Simulation summary

compound; case; functional; remark; log10(k/s⁻¹) from the adsorbed state at 250 °C
methyl-terminated amorphous SiO2 with residual OH (2.8 Si-CH3 and 1.4 OH per nm²), a model of SiOCH; "reaction O-[C5H10F3Si]* + Ru(EtCp)2 → O-Ru(EtCp)* + [C5H10F3Si]EtCp (Ru(EtCp)2 = bis(ethylcyclopentadienyl)ruthenium) at a full inhibitor layer of (dimethylamino)dimethyl(3,3,3-trifluoropropyl)silane (bound by SiMe2(C2H4CF3)(NMe2) + H* → SiC5H10F3* + C2H7N; 0.7 per nm²), 1.45 nm² supercell, gas pressure 10 Pa"; transition-state theory on ωB97M-V//r²SCAN+rVV10; "not checked against measurements; a higher saddle may lie on the way; from a constrained structure, not a true saddle; one patch of a glass that a learned potential made; the slab may have a lower form; with estimated vibrations"; -19.9